{"compound": "amorphous InGaZnO4 with a low mass density of 5.24 g cm⁻³", "system": "O atom (bonded to 1 In, 1 Ga and 1 Zn; 3.72 Å from the defect) at interstitial H (charge +1; as a hydroxyl; nearest metals Zn at 2.5 Å, In at 2.7 Å, Ga at 3.2 Å, Ga at 3.4 Å and Zn at 3.5 Å)", "method": "r2SCAN", "remark": "such values missed their lab check; a learned potential made the glass", "oxygen-17 quadrupolar coupling C_Q [MHz]": 2.96, "quadrupolar asymmetry": 0.49}
{"compound": "gaseous Si(O)HBr", "system": "name: bromohydridooxosilicon", "method": "binary-encounter-Bethe (BEB) theory on Hartree-Fock orbitals with an ωB97M-V threshold", "remark": "not checked against measurements", "rate coefficient for ionization by electron impact (Maxwell–Boltzmann distribution, k_BT_e = 2 eV) [m³/s]": 1.6e-16, "rate coefficient for ionization by electron impact (Maxwell–Boltzmann distribution, k_BT_e = 3 eV) [m³/s]": 1.5e-15, "rate coefficient for ionization by electron impact (Maxwell–Boltzmann distribution, k_BT_e = 5 eV) [m³/s]": 1.1e-14, "rate coefficient for ionization by electron impact (Maxwell–Boltzmann distribution, k_BT_e = 10 eV) [m³/s]": 5.7e-14}